Within r2SCAN meta-GGA, the Mg-Ni-Ga compound Mg₄Ni₂Ga₃ (C2/m) is found to have an elastic constant (C44) of 65.1 GPa, an elastic constant (C55) of 23.7 GPa, an elastic constant (C66) of 50.2 GPa, an elastic constant (C15) of -9.4 GPa, an elastic constant (C25) of -9.0 GPa and an elastic constant (C35) of 0.8 GPa. the Sr-Ir-Cu-Ga compound SrIrCuGa (R3m) was studied in r2SCAN meta-GGA, where its elastic constant (C11) equals 163 GPa, its elastic constant (C12) equals 94.3 GPa, its elastic constant (C13) equals 25.9 GPa, its elastic constant (C33) equals 107 GPa, its elastic constant (C44) equals 14.3 GPa and its elastic constant (C14) equals 0.6 GPa. the Au-Ga-Bi compound Au₂GaBi (Pmmn) was studied in r2SCAN meta-GGA, where its elastic constant (C55) equals 9.5 GPa and its elastic constant (C66) equals 30.8 GPa. Within r2SCAN+rVV10, InSb₂Se (R3m) is found to have an elastic constant (C11) of 73.6 GPa, an elastic constant (C12) of 41.9 GPa, an elastic constant (C13) of 25.3 GPa, an elastic constant (C33) of 34.2 GPa, an elastic constant (C44) of 10.6 GPa and an elastic constant (C14) of 0.8 GPa. Ca₃YZr₂As₆ (calcium yttrium zirconium arsenide) (C2/m) was studied in r2SCAN meta-GGA, where its elastic constant (C46) equals 19.5 GPa. Within r2SCAN meta-GGA, SnV₂O₆ (tin vanadium oxide) (C2/m) is found to have an elastic constant (C44) of 80.4 GPa, an elastic constant (C55) of 107 GPa, an elastic constant (C66) of 65.4 GPa, an elastic constant (C15) of 3.0 GPa, an elastic constant (C25) of -23.9 GPa and an elastic constant (C35) of 0.5 GPa. PdSi₃As₂ (P1) was studied in r2SCAN meta-GGA, where its elastic constant (C45) equals -7.4 GPa, its elastic constant (C46) equals -17.6 GPa and its elastic constant (C56) equals 4.1 GPa. Within r2SCAN+rVV10, CaBiIn₂Te₄ (calcium bismuth indium telluride) (P2/m) is found to have an elastic constant (C46) of 15.8 GPa. BiAlS3 (P21/c) was studied in r2SCAN+rVV10, where its elastic constant (C44) equals 27.2 GPa, its elastic constant (C55) equals 15.4 GPa, its elastic constant (C66) equals 22.3 GPa, its elastic constant (C15) equals 6.9 GPa, its elastic constant (C25) equals -3.0 GPa and its elastic constant (C35) equals -3.9 GPa. Within r2SCAN+U, GaVF₆ (gallium vanadium fluoride) (R-3) is found to have an elastic constant (C15) of -3.9 GPa. Within r2SCAN meta-GGA, Sc3Au2Al (P4/mmm) is found to have an elastic constant (C11) of 133 GPa, an elastic constant (C12) of 82.5 GPa, an elastic constant (C13) of 87.5 GPa, an elastic constant (C33) of 132 GPa, an elastic constant (C44) of 51.0 GPa and an elastic constant (C66) of 67.9 GPa. RhTi₃Te₆ (rhodium titanium telluride) (R-3) was studied in r2SCAN meta-GGA, where its elastic constant (C11) equals 104 GPa, its elastic constant (C12) equals 29.7 GPa, its elastic constant (C13) equals 39.1 GPa, its elastic constant (C33) equals 97.1 GPa, its elastic constant (C44) equals 48.4 GPa and its elastic constant (C14) equals -1.0 GPa. Within r2SCAN meta-GGA, PdZr₃S₆ (palladium zirconium sulfide) (R-3) is found to have an elastic constant (C15) of -6.8 GPa. Within r2SCAN+rVV10, Sc₃SbTe₂ (C2/c) is found to have an elastic constant (C11) of 117 GPa, an elastic constant (C12) of 37.0 GPa, an elastic constant (C13) of 51.9 GPa, an elastic constant (C22) of 119 GPa, an elastic constant (C23) of 54.3 GPa and an elastic constant (C33) of 102 GPa. Within r2SCAN+rVV10, SrI₂ (strontium iodide) (Pnma) is found to have an elastic constant (C44) of 6.8 GPa, an elastic constant (C55) of 8.9 GPa and an elastic constant (C66) of 12.5 GPa. CrCaP₂O₇ (P-1) was studied in r2SCAN+U, where its elastic constant (C11) equals 142 GPa, its elastic constant (C12) equals 50.0 GPa, its elastic constant (C13) equals 63.9 GPa, its elastic constant (C22) equals 187 GPa, its elastic constant (C23) equals 15.1 GPa and its elastic constant (C33) equals 81.1 GPa. the Ba-Mg-In compound Ba₃Mg₄In₄ (Immm) was studied in r2SCAN meta-GGA, where its elastic constant (C11) equals 61.8 GPa, its elastic constant (C12) equals 23.8 GPa, its elastic constant (C13) equals 18.7 GPa, its elastic constant (C22) equals 47.1 GPa, its elastic constant (C23) equals 15.8 GPa and its elastic constant (C33) equals 58.4 GPa. Within r2SCAN meta-GGA, the Ag-Au-In compound Ag₆Au₃In₂ (C2/m) is found to have an elastic constant (C44) of 35.3 GPa, an elastic constant (C55) of 21.4 GPa, an elastic constant (C66) of 39.5 GPa, an elastic constant (C15) of -14.2 GPa, an elastic constant (C25) of 2.3 GPa and an elastic constant (C35) of 13.0 GPa. ScZr2N2 (Immm) was studied in r2SCAN meta-GGA, where its elastic constant (C11) equals 320 GPa, its elastic constant (C12) equals 82.8 GPa, its elastic constant (C13) equals 69.2 GPa, its elastic constant (C22) equals 403 GPa, its elastic constant (C23) equals 99.0 GPa and its elastic constant (C33) equals 264 GPa. Ba₂Ir₇O₁₈ (barium iridium oxide) (P-1) was studied in r2SCAN meta-GGA, where its elastic constant (C45) equals 7.4 GPa, its elastic constant (C46) equals -10.0 GPa and its elastic constant (C56) equals 7.6 GPa. the Ba-Sr compound BaSr₈ (C2/m) was studied in r2SCAN meta-GGA, where its elastic constant (C46) equals -0.3 GPa. Within r2SCAN+rVV10, C₁₂H₁₀N₂NiO₄ (C2/c) is found to have an elastic constant (C44) of 9.0 GPa, an elastic constant (C55) of 5.1 GPa, an elastic constant (C66) of 4.0 GPa, an elastic constant (C15) of 0.5 GPa, an elastic constant (C25) of -2.3 GPa and an elastic constant (C35) of -3.0 GPa. KHC₃O₂ (P2₁/c) was studied in r2SCAN meta-GGA, where its elastic constant (C46) equals 1.0 GPa. Within r2SCAN+rVV10, CrTiSe4 (P2/m) is found to have an elastic constant (C11) of 98.8 GPa, an elastic constant (C12) of 22.2 GPa, an elastic constant (C13) of 23.9 GPa, an elastic constant (C22) of 109 GPa, an elastic constant (C23) of 22.1 GPa and an elastic constant (C33) of 33.6 GPa.